Simulation summary

Task: estimate the SevenNet-l3i5 (machine-learned potential) result for HfZr3NbN5 (Imm2).
Answer: shear modulus (Hill average) 111.4 GPa, Young's modulus (Hill average) 293.0 GPa, Poisson's ratio (Hill average) 0.315, longitudinal speed of sound in a polycrystal 6.933 km/s, transverse speed of sound in a polycrystal 3.602 km/s and elastic Debye temperature 525.7 K

Task: estimate the rev-vdW-DF2 result for SnPt2Se6 (P-31m).
Answer: shear modulus (Hill average) 15.61 GPa, Young's modulus (Hill average) 40.19 GPa, elastic constant C11 123.5 GPa, elastic constant C12 36.03 GPa, elastic constant C13 16.66 GPa and elastic constant C33 18.01 GPa

Q: What does MACE-MPA-0 (machine-learned potential) give for CrPd4Au4 (I4/mmm) (remark: not the ground state)?
A: The shear modulus (Hill average) is 41.48 GPa, the Young's modulus (Hill average) is 113.0 GPa, the elastic constant C11 is 201.8 GPa, the elastic constant C12 is 90.25 GPa, the elastic constant C13 is 120.2 GPa and the elastic constant C33 is 169.0 GPa.

Q: What does PET-OMat-S+D3(BJ) (machine-learned potential) give for Zn4Sn3GeN8 (P1)?
A: The shear modulus (Hill average) is 71.34 GPa, the Young's modulus (Hill average) is 183.9 GPa, the highest zone-centre vibration of the computed cell is 679.0 cm⁻¹, the energy of mixing from ZnGeN2 and ZnSnN2 in the Pna21 structure is 8.512 meV/atom, the Poisson's ratio (Hill average) is 0.289 and the longitudinal speed of sound in a polycrystal is 6.135 km/s.

Task: estimate the DFT (r2SCAN) result for Cs2Hg3Sn2S8 (P-1).
Answer: shear modulus (Hill average) 7.15 GPa, Young's modulus (Hill average) 18.61 GPa, Poisson's ratio (Hill average) 0.302, longitudinal speed of sound in a polycrystal 2.258 km/s, transverse speed of sound in a polycrystal 1.203 km/s and elastic Debye temperature 128.1 K

Task: estimate the SOGGA result for SbTeS (P-1).
Answer: shear modulus (Hill average) 12.26 GPa, Young's modulus (Hill average) 31.49 GPa, Poisson's ratio (Hill average) 0.284, longitudinal speed of sound in a polycrystal 2.655 km/s, transverse speed of sound in a polycrystal 1.458 km/s and elastic Debye temperature 161.3 K

Task: estimate the SevenNet-0 (machine-learned potential) result for Zr4AsS5 (C2/m).
Answer: shear modulus (Hill average) 27.51 GPa, Young's modulus (Hill average) 70.41 GPa, highest zone-centre vibration of the computed cell 311.8 cm⁻¹, Poisson's ratio (Hill average) 0.280, longitudinal speed of sound in a polycrystal 4.458 km/s and transverse speed of sound in a polycrystal 2.466 km/s

Task: estimate the PET-MAD-S 1.6 (machine-learned potential) result for BiSb3Si6S18 (P3).
Answer: shear modulus (Hill average) 6.26 GPa, Young's modulus (Hill average) 16.90 GPa, highest zone-centre vibration of the computed cell 562.1 cm⁻¹ and Poisson's ratio (Hill average) 0.350